Computed values

| Formula | Space group | Case | Method | Remark | Work function φ [eV] |
|---|---|---|---|---|---|
| GaInLaY (110) surface | No. 99 | 7.8 Å film | r2SCAN+SOC | - | 3.48 |
| Al2C2MnMo3 (11-20) surface | No. 156 | 5.9 Å film | r2SCAN meta-GGA | doubtful | 4.06 |
| Ga2InPd8 (001) surface | No. 71 | 18.2 Å film | HSEsol | - | 4.91 |
| NdRu2Ge2 | I4/mmm | (100) surface, 6.3 Å film | r2SCAN meta-GGA | - | 4.21 |
| AuIrTi | - | (100) surface slab, about 13 Å thick (on the ordered crystal's own axes) | HSE06 hybrid DFT | - | 4.69 |
| GaIr2Ta | - | (100) surface slab, about 8 Å thick ({110} on the underlying tetragonal axes), with Cd for the outermost Ga | DFT (PBEsol) | - | 4.81 |
| Al3Ge2Sc2 (100) surface | No. 12 | 14.4 Å film | HSE06 hybrid DFT | - | 4.00 |
| CGa2Ta4 (100) surface | No. 55 | 10.8 Å film | DFT (PBEsol) | - | 4.29 |
| Al8Ru (001) surface | No. 139 | 7.8 Å film | r2SCAN meta-GGA | - | 4.46 |
| Ge2Pt (110) surface | No. 58 | 16.9 Å film | r2SCAN meta-GGA | - | 4.44 |
| Au2CNV4 (10-10) surface | No. 164 | 12.6 Å film | HSE06 hybrid DFT | - | 3.61 |
| As3CuGe2 (010) surface | No. 44 | 17.7 Å film | WC | - | 4.59 |
| NaO2S (001) surface | No. 13 | 14.4 Å film | DFT-LDA | - | 4.02 |
| TiPt2CuAl2 | P2/m | (110) surface, 3.8 Å film | HSE06 hybrid DFT | - | 4.22 |
| PdPt2Zn3Zr3 (10-10) surface | No. 189 | 6.2 Å film | r2SCAN+SOC | - | 3.85 |
| Co2Ga3Ni (10-10) surface | No. 164 | 10.5 Å film | DFT (PBEsol) | - | 4.60 |
| Zr2AuGe2 | P4/mbm | (100) surface, 3.4 Å film | DFT-LDA | - | 4.78 |
| AlCoCuRu (110) surface | No. 216 | 6.1 Å film | DFT (PBEsol) | doubtful: the cell's symmetry or starting geometry may have kept it from a lower structure | 4.89 |
| Ra2Si | Fm-3m | (311) surface, 9.7 Å film | HLE17 | - | 2.07 |
| W2Cr | Cmcm | (001) surface, 6.5 Å film | DFT-LDA | - | 5.14 |
| MgZr3Co2 | P4/mmm | (110) surface, 4.3 Å film | r2SCAN meta-GGA | - | 3.56 |
| Ag2S6TiV2 (110) surface | No. 12 | 9.5 Å film | BLYP | - | 4.97 |
| Cu2ZrTe3 | C2/m | (001) surface, 14.3 Å film | r2SCAN meta-GGA | - | 4.24 |
| Ir4Zn5 (110) surface | No. 139 | 5.6 Å film | HSEsol | - | 5.29 |
| CrMoN4W2 (11-20) surface | No. 187 | 4.2 Å film | r2SCAN+rVV10 | - | 4.17 |
| AuSn (010) surface | No. 62 | 10.7 Å film | TASK | - | 4.15 |
| Ni4P2Sr | - | (001) surface slab, about 9 Å thick (on the ordered crystal's own axes) | HSE06 hybrid DFT | doubtful: this k-mesh is coarse for a metal | 3.60 |
| Ag5Sn | C2/m | (010) surface, 8.8 Å film | DFT (PBEsol) | doubtful | 4.12 |
| SrCaPtAu | F-43m | (110) surface, 10.2 Å film | DFT-LDA | - | 2.80 |
| MoRh3Zn2 (110) surface | No. 123 | 6.0 Å film | optB88-vdW | - | 4.53 |
| Sc3GaO | - | (110) film, about 13 Å thick (on the ordered crystal's own axes) | DFT (PBEsol) | - | 3.09 |
| RbCuFCl2 | I4/mcm | (100) surface, 10.9 Å film | r2SCAN meta-GGA | - | 6.34 |